DFT results

r²SCAN gives tetragonal MgCoGe (P4/nmm) a quadrupole coupling size (Co) of 23.6 MHz, a highest NQR line (Co) of 5.05 MHz, a field gradient Vzz (Ge) of -1.81 ×10²¹ V/m², a field gradient's asymmetry (Ge) of 0.00, a quadrupole coupling size (Ge) of 8.57 MHz and a highest NQR line (Ge) of 1.43 MHz. r2SCAN+U shifted to the HSE06 gap predicts that cubic Na6VF8 (Fm-3m) has an onset of direct absorption at 10 per μm of 8.72 eV, a direct absorption at 589 nm of 0.00 per μm and an efficiency of an ideal solar cell 0.5 μm thick by direct absorption of 0.0 %. r²SCAN predicts that orthorhombic Y3Pt (Pnma) (remark: elastically unstable) has a density of 6.84 g/cm³. r2SCAN+rVV10 shifted to the HSE06 gap predicts that C21H15BrN2S (P-1) has a refractive index at long wavelengths of 1.94, an electronic permittivity of 3.78, a refractive index at 589 nm of 2.09, a birefringence at long wavelengths of 0.449, a birefringence at 589 nm of 0.681 and an onset of direct absorption at 1 per μm of 2.91 eV. r²SCAN predicts that cubic Sc2CuAu (Fm-3m) has a permittivity at 633 nm (ε1) of -3.3 and a permittivity at 633 nm (ε2) of 5.5. r²SCAN gives orthorhombic Ca2NiCuGa (Imm2) a shear modulus of 28.7 GPa, a Young's modulus of 73.8 GPa, a Poisson ratio of 0.29, a density of 4.54 g/cm³, a hydrostatic bulk modulus of 56.3 GPa and a universal anisotropy index of 0.60. r²SCAN predicts that cubic BaMg5 (F-43m) has a plasma frequency of 4.65 eV, a rms Fermi velocity of 6.34 ×10⁵ m/s and a resistivity times mean free path of 15.4 ×10⁻¹⁶ Ω m². r²SCAN gives tetragonal Li2Hg2In (P4/mbm) an interband ε2 (0.5 eV) of 136, an interband ε2 (0.75 eV) of 62, an interband ε2 (1 eV) of 42, an interband ε2 (1.25 eV) of 34, an interband ε2 (1.5 eV) of 22 and an interband ε2 (2 eV) of 11.